Simulation summary

H interstitial in low-density amorphous InGaZnO4 (5.24 g/cm³) (mean over samples) was studied in r2SCAN meta-GGA (remark: a learned potential made the glass; not checked against measurements; the RPA puts such levels lower in energy), where its (+1/-1) CTL below the CBM (minimum-energy site for each charge, hydridic H only at -1) equals -0.84 eV. one H substituting for O in amorphous In-Ga-Zn oxide (In:Ga:Zn = 2:1:2) (mean over sites) was studied in r2SCAN meta-GGA (remark: a learned potential made the glass; not checked against measurements; the RPA puts such levels lower in energy; leaves out sites that trap nothing, so probably too deep for the whole film; some of its traps are shallow in r2SCAN, and may ionise in a larger cell), where its charge-state transition level (+/-) under the CBM equals -1.01 eV and its (+1/-1) charge transition level below the conduction band minimum, after any downhill hop in each charge state equals -1.12 eV. Within HSE06 (relaxed in HSE06), one F atom replacing one O atom in amorphous In-Ga oxide (In:Ga atomic ratio 3:1) (at an O site originally bonded to In at 2.14 Å, In at 2.19 Å, In at 2.28 Å) (remark: a learned potential made the glass; not checked against measurements; one site in one model) is found to have a charge-state transition level (+/-) under the CBM of -1.64 eV. Within DD-PBE0, interstitial O2 in an amorphous In–Ga–Zn oxide with atomic ratio In:Ga:Zn = 2:1:3 (at a site beside a void where it rests at charge 0 as a triplet O2 molecule, with O bonded to Zn at 2.15 Å, and O bonded to no metal) (remark: a learned potential made the glass; not checked against measurements, and a related check on crystals missed; one site in one model) is found to have a charge-state transition level (0/2-) under the CBM of 0.68 eV, a charge-state transition level (0/-) under the CBM of 1.05 eV and a charge-state transition level (-/2-) under the CBM of 0.31 eV. a substitutional chlorine impurity (Cl_O) in amorphous In-Ga-Zn-O of composition In:Ga:Zn = 2:1:1 (at an O site originally bonded to Ga at 1.84 Å, Zn at 1.86 Å, In at 2.14 Å) was studied in DD-PBE0 (remark: a learned potential made the glass; not checked against measurements; one site in one model; includes a lasting rearrangement of the glass), where its charge-state transition level (+/-) under the CBM equals -0.42 eV. one F atom replacing one O atom in amorphous Ga-Zn oxide (Ga:Zn atomic ratio 1:5) (at an O site originally bonded to Zn at 1.89 Å, Zn at 1.94 Å, Zn at 1.96 Å, Zn at 2.19 Å) was studied in HISS (remark: a learned potential made the glass; not checked against measurements; one site in one model; the ion has left its site, so it's more like an interstitial near a neutral vacancy), where its charge-state transition level (+/-) under the CBM equals 0.16 eV. interstitial O in amorphous In-Ga-Zn oxide (In:Ga:Zn = 1:3:6) (at a site where it rests at charge 0 as a peroxide ion, with O bonded to Ga at 1.92 Å, Zn at 2.23 Å, and O bonded to Ga at 1.92 Å, Ga at 1.94 Å) was studied in HSE06 (relaxed in HSE06) (remark: a learned potential made the glass; not checked against measurements, and a related check on crystals missed; the RPA puts such levels lower in energy; one site in one model), where its charge-state transition level (0/2-) under the CBM equals 1.27 eV. Within DD-PBE0, N_O in a-Ga2O3 (at an O site originally bonded to Ga at 1.82 Å, Ga at 1.91 Å, Ga at 1.95 Å) (remark: a learned potential made the glass; not checked against measurements, and a related check on crystals missed; a single hole may be bound too weakly; one site in one model) is found to have a charge-state transition level (+/0) under the CBM of 2.19 eV, a charge-state transition level (0/-) under the CBM of 1.76 eV, a charge-state transition level (+/0) referenced to the VBM of 2.78 eV and a charge-state transition level (0/-) referenced to the VBM of 3.21 eV. a substitutional fluorine impurity (F_O) in amorphous In-Ga-Zn-O of composition In:Ga:Zn = 2:3:1 (at an O site originally bonded to Ga at 1.86 Å, Ga at 2.06 Å, In at 2.20 Å, In at 2.23 Å) was studied in HISS (remark: a learned potential made the glass; not checked against measurements; one site in one model; includes a lasting rearrangement of the glass), where its charge-state transition level (+/-) under the CBM equals -0.01 eV. Within HSE06 hybrid DFT, one F atom replacing one O atom in amorphous Ga-Zn oxide (Ga:Zn atomic ratio 1:2) (at an O site originally bonded to Zn at 1.90 Å, Zn at 1.92 Å, Zn at 1.95 Å, Zn at 2.04 Å) (remark: a learned potential made the glass; not checked against measurements; one site in one model; the ion has left its site, so it's more like an interstitial near a neutral vacancy) is found to have a charge-state transition level (+/-) under the CBM of -0.32 eV. O interstitial in an amorphous Ga-Zn mixed oxide (Ga:Zn = 5:1 by moles of metal) (at a site where it rests at charge 0 as a peroxide ion, with O bonded to Ga at 1.93 Å, Ga at 1.95 Å, and O bonded to Ga at 2.02 Å, Ga at 2.04 Å) was studied in r2SCAN meta-GGA (remark: a learned potential made the glass; not checked against measurements, and a related check on crystals missed; the RPA puts such levels lower in energy; one site in one model; includes a lasting rearrangement of the glass), where its charge-state transition level (0/2-) under the CBM equals 1.49 eV. Within HSE06 hybrid DFT, interstitial O in amorphous Ga-Zn oxide (Ga:Zn = 2:1) (at a site where it rests at charge 0 as a peroxide ion, with O bonded to Ga at 1.89 Å, Zn at 2.22 Å, and O bonded to Ga at 1.86 Å, Zn at 2.05 Å) (remark: a learned potential made the glass; not checked against measurements, and a related check on crystals missed; the RPA puts such levels lower in energy; one site in one model) is found to have a charge-state transition level (0/2-) under the CBM of 1.67 eV. Within r2SCAN meta-GGA, N on O's site in amorphous In-Ga-Zn oxide (In:Ga:Zn = 1:1:4) (at an O site originally bonded to Zn at 1.91 Å, Zn at 1.95 Å, Zn at 1.96 Å, In at 2.18 Å) (remark: a learned potential made the glass; not checked against measurements, and a related check on crystals missed; a single hole may be bound too weakly; one site in one model; in a larger cell the conduction band may take its electrons) is found to have a charge-state transition level (0/-) under the CBM of 0.18 eV and a charge-state transition level (0/-) referenced to the VBM of 1.04 eV. an O vacancy in amorphous In-Zn oxide (In:Zn = 1:1) (162-atom sample no. 3) was studied in r2SCAN meta-GGA (remark: a learned potential made the glass; not checked against measurements; the RPA puts such levels lower in energy; the neutral vacancy may ionise in a larger cell), where its CTL (+2/0) depth from the CBM, most stable site at each charge equals -0.74 eV. a substitutional nitrogen impurity (N_O) in amorphous In-Ga-Zn-O of composition In:Ga:Zn = 10:1:1 (at an O site originally bonded to In at 2.01 Å, In at 2.12 Å, In at 2.14 Å) was studied in HSE06 (relaxed in HSE06) (remark: a learned potential made the glass; not checked against measurements, and a related check on crystals missed; one site in one model), where its charge-state transition level (+/0) under the CBM equals 0.53 eV, its charge-state transition level (0/-) under the CBM equals 0.37 eV, its charge-state transition level (+/-) referenced to the VBM equals 1.69 eV, its charge-state transition level (+/0) referenced to the VBM equals 1.61 eV and its charge-state transition level (0/-) referenced to the VBM equals 1.77 eV. missing oxygen atom in amorphous In-Zn oxide with an In-to-Zn atomic ratio of 2:1 (168-atom sample no. 2) was studied in r2SCAN meta-GGA (remark: a learned potential made the glass; not checked against measurements; the RPA puts such levels lower in energy; the neutral vacancy may ionise in a larger cell), where its CTL (+2/0) depth from the CBM, most stable site at each charge equals -0.76 eV. one F atom replacing one O atom in amorphous In-Zn oxide (In:Zn atomic ratio 5:1) (at an O site originally bonded to Zn at 2.07 Å, In at 2.16 Å, In at 2.19 Å, In at 2.33 Å) was studied in HISS (remark: a learned potential made the glass; not checked against measurements; one site in one model; includes a lasting rearrangement of the glass), where its charge-state transition level (+/-) under the CBM equals -0.91 eV. Within HISS, N on O's site in amorphous In-Ga-Zn oxide (In:Ga:Zn = 1:2:1) (at an O site originally bonded to Ga at 1.82 Å, Ga at 1.85 Å, Ga at 2.09 Å) (remark: a learned potential made the glass; not checked against measurements, and a related check on crystals missed; a single hole may be bound too weakly; one site in one model; includes a lasting rearrangement of the glass) is found to have a charge-state transition level (+/0) under the CBM of 0.72 eV, a charge-state transition level (0/-) under the CBM of 1.15 eV, a charge-state transition level (+/0) referenced to the VBM of 2.78 eV and a charge-state transition level (0/-) referenced to the VBM of 2.34 eV. one N atom replacing one O atom in amorphous In-Ga oxide (In:Ga atomic ratio 1:5) (at an O site originally bonded to Ga at 1.80 Å, Ga at 1.85 Å, Ga at 1.95 Å) was studied in r2SCAN meta-GGA (remark: a learned potential made the glass; not checked against measurements, and a related check on crystals missed; a single hole may be bound too weakly; one site in one model), where its charge-state transition level (+/0) under the CBM equals 1.81 eV, its charge-state transition level (0/-) under the CBM equals 0.57 eV, its charge-state transition level (+/0) referenced to the VBM equals 0.25 eV and its charge-state transition level (0/-) referenced to the VBM equals 1.50 eV. Within HISS, F on O's site in amorphous In-Zn oxide (In:Zn = 1:5) (at an O site originally bonded to Zn at 1.95 Å, Zn at 1.96 Å, Zn at 1.96 Å, Zn at 2.01 Å) (remark: a learned potential made the glass; not checked against measurements; one site in one model; includes a lasting rearrangement of the glass) is found to have a charge-state transition level (+/-) under the CBM of -1.18 eV. O interstitial in an amorphous Ga-Zn mixed oxide (Ga:Zn = 1:1 by moles of metal) (at a site where it rests at charge 0 as a peroxide ion, with O bonded to Zn at 1.96 Å, Zn at 1.98 Å, and O bonded to Ga at 1.91 Å, Zn at 2.17 Å) was studied in HISS (remark: a learned potential made the glass; not checked against measurements, and a related check on crystals missed; one site in one model), where its charge-state transition level (0/2-) under the CBM equals 1.67 eV and its charge-state transition level (0/2-) referenced to the VBM equals 2.42 eV. Within r2SCAN+rVV10, Sb on B's site beside a vacancy of N in free-standing monolayer h-BN (remark: the conduction band edge is a weakly bound state; such values missed their lab check) is found to have a charge-state transition level (+/0) under the CBM of 4.14 eV and a charge-state transition level (0/-) under the CBM of 1.99 eV. Within DD-PBE0, interstitial H in amorphous In-Ga-Zn oxide (In:Ga:Zn = 2:2:1) (168-atom sample no. 8) (remark: a learned potential made the glass; not checked against measurements) is found to have a (+1/-1) CTL below the CBM (minimum-energy site for each charge, hydridic H only at -1) of -0.37 eV and a CTL (+1/-1) depth from the CBM, most stable site at each charge of -0.20 eV. Within HSE06 hybrid DFT, interstitial H in amorphous In-Ga oxide (In:Ga = 1:2) (180-atom sample no. 3) (remark: a learned potential made the glass; not checked against measurements; the RPA puts such levels lower in energy) is found to have a (+1/-1) CTL below the CBM (minimum-energy site for each charge, hydridic H only at -1) of -0.72 eV and a CTL (+1/-1) depth from the CBM, most stable site at each charge of -0.57 eV. vacant O site in amorphous In–Ga–Zn oxide (In:Ga:Zn = 3:1:1) (168-atom sample no. 6) was studied in DD-PBE0 (remark: a learned potential made the glass; not checked against measurements), where its CTL (+2/0) depth from the CBM, most stable site at each charge equals -0.04 eV. N on O's site in amorphous In-Ga-Zn oxide (In:Ga:Zn = 1:1:2) (at an O site originally bonded to Ga at 1.83 Å, Zn at 1.95 Å, Zn at 1.97 Å, Zn at 2.05 Å) was studied in HISS (remark: a learned potential made the glass; not checked against measurements, and a related check on crystals missed; one site in one model), where its charge-state transition level (+/-) under the CBM equals 1.88 eV and its charge-state transition level (+/-) referenced to the VBM equals 1.59 eV. one N atom replacing one O atom in amorphous In-Zn oxide (In:Zn atomic ratio 1:2) (at an O site originally bonded to Zn at 1.95 Å, Zn at 1.98 Å, In at 2.17 Å, In at 2.28 Å) was studied in HISS (remark: a learned potential made the glass; not checked against measurements, and a related check on crystals missed; a single hole may be bound too weakly; one site in one model), where its charge-state transition level (+/0) under the CBM equals 1.11 eV, its charge-state transition level (0/-) under the CBM equals 0.46 eV, its charge-state transition level (+/0) referenced to the VBM equals 1.82 eV and its charge-state transition level (0/-) referenced to the VBM equals 2.47 eV.